## SnS (stannous sulfide), 2D sheet, with the lattice vectors of PbS
DFT (PBE) results
electron affinity: 3.3 eV

## ZrSSe, 2D sheet, +2% in-plane biaxial strain
DFT (PBEsol) results
remark: doubtful
electron affinity: 5.2 eV